First-principles data

m-HfO₂, N interstitial, net spin 1 μB at charge -2 and 0 μB at charge -3
functional: r2SCAN + one-dimensional multiphonon theory with HSE06 coupling
remark: one charge is never the lowest (negative U); the same atoms are lower as another defect; the carrier changes its orbital on the way; depends on where the coupling is taken; such values missed their lab check badly, and real capture can be far faster
direct multiphonon electron capture cross-section at 300 K, charge state -2: 5.4e-23 cm²

the gas-phase dissociation MoH2F3⁻ → MoH2F2 + F⁻
functional: ωB97M-V//ωB97X-D3(BJ)
remark: not checked against measurements; a ground state's spin is unsure
D(0 K): 3.20 eV

gas-phase dissociation InCl3(NCMe) → InCl3 + MeCN, NCMe: acetonitrile
functional: B2GP-PLYP-D3(BJ)//ωB97X-D3(BJ)
remark: not checked against measurements
bond dissociation energy at 0 K: 0.99 eV

InP, Ga atom occupying a P lattice site, net spin 1 μB at charge -1 and 0 μB at charge -2
functional: HSE06 + one-dimensional multiphonon theory
remark: other routes probably dominate; such values missed their lab check badly, and real capture can be far faster
direct multiphonon electron capture cross-section at 300 K, charge state -1: 1.2e-17 cm²
direct multiphonon electron capture cross-section at 150 K, charge state -1: 1.1e-17 cm²
direct multiphonon electron capture cross-section at 450 K, charge state -1: 1.1e-17 cm²
electron capture coefficient C_n at 300 K by direct multiphonon capture, initial charge state -1: 4.9e-10 cm³/s
activation energy of the electron capture cross-section near 300 K, charge state -1: 0.00 eV

aqueous conversion of [HfCl5(H2O)]⁻ (octahedral, singlet) to [HfCl5(H2O)2]⁻ (pentagonal bipyramidal, singlet), balanced by liquid water
functional: LC-ωPBE-D3(BJ)/SMD//B3LYP-D4 with no outer waters
remark: not checked against measurements
ΔG° at 25 °C: 26.9 kJ mol⁻¹

Cr adatom on free-standing 1L 1H-MoSe₂ with one V_Mo point defect
functional: HSE06+rVV10 on r2SCAN+rVV10 geometries
remark: the same calculation in r2SCAN+rVV10 missed its lab check
E_sheet + E_free atom − E_sheet+atom at the most stable site: 8.48 eV
energy of the lowest-energy site referenced to the adatom on the pristine sheet: -7.45 eV

wurtzite AlN with B on 25% of the cation sites, with the dopants confined to every second basal plane, stress-free, Al36B12N48 cell
functional: HSE06
longitudinal acoustic velocity along c (open circuit): 11.79 km/s

Sc substituting for Hf at the 180° domain wall on (010) in ferroelectric orthorhombic (Pca2_1) Hf₀.₅Zr₀.₅O₂, with the tetragonal pattern kept and the polar layers in register, cations ordered in planes that alternate along c, charge -1, defect at (0, 0, 0) of the non-polar parent's cell, one defect per 53 Å² of wall, wall moving with oxygen staying in its cation tetrahedron
functional: PBEsol on r2SCAN+rVV10 geometries
remark: not checked against measurements; uncorrected for its images' field, which can attract the wall
E_a for the wall step through the defect, easier direction: 0.065 eV
activation energy for the domain wall to step through the defect (harder direction): 0.185 eV
E_a for domain-wall motion past the defect (overall, easy direction): 0.300 eV
overall activation energy for the domain wall to cross the defect, harder direction: 0.300 eV

AlN, Li interstitial
functional: DD-RSH-CAM
remark: a lower state may be missing; a further charge may be stable; this method missed its lab check
maximum stable charge state: 1 e
lowest value of q among the stable charge states: 0.00 e

gaseous Ti(O)H2, name: dihydridooxotitanium
functional: CCSD(T)//ωB97X-D3(BJ)
remark: not checked against measurements
vertical ionisation energy (VIE): 10.52 eV
E(neutral) − E(anion) with both at the neutral equilibrium geometry: 1.22 eV
EA_ad: 1.64 eV
vertical detachment energy (VDE) of the anion: 1.84 eV

aqueous SiH(NH₂)₂-NHSiH₃ + H2O reaction assisted by H₃PO₄ (Si–N cleavage, cluster model of hydrogen-rich nitride or polysilazane), 3 further explicit waters, etchant at 1 mol/L, associative path
functional: r2SCAN-D4/SMD//B3LYP-D4
remark: this method missed its lab check
free energy of the pre-reaction complex with respect to the isolated reactants at 25 °C: -8.0 kJ mol⁻¹
Gibbs free energy of the first transition state (Si-O bond formation) relative to the separated reactants at 25 °C: 1.2 kJ mol⁻¹
relative free energy ΔG of the adduct IM1 at 25 °C (separated reactants taken as zero): -32.4 kJ mol⁻¹
Gibbs free energy of TS2 (2 H transfers) relative to the separated reactants at 25 °C: -19.9 kJ mol⁻¹
Gibbs free energy of the second intermediate (adduct) relative to the separated reactants at 25 °C: -71.8 kJ mol⁻¹
relative Gibbs energy of the third transition state (Si-O bond formation, 25 °C, separated reactants = 0): -31.6 kJ mol⁻¹

the reaction Mo((CH3)3CN)2(N(CH3)2)2* + O* → Mo(CH3C(CH2)(CH3)N)((CH3)3CN)(N(CH3)2)2* + OH* on Mo(110) precovered with 4.6 O per nm², 1.75 nm² cell
functional: r2SCAN+rVV10//rev-vdW-DF2
remark: the same calculation in rev-vdW-DF2 missed its lab check on clean surfaces' barriers; the clean surface's cell may differ in width
change in apparent activation energy relative to the clean surface, both measured from the gas phase: 1.00 eV